Simulation summary

According to optPBE-vdW, a (010) thin film of SrTa2O6 (~8 Å thick, indexed on the ordered crystal's axes, outermost Ta replaced by Sb) has an E_vac − E_VBM of 6.80 eV.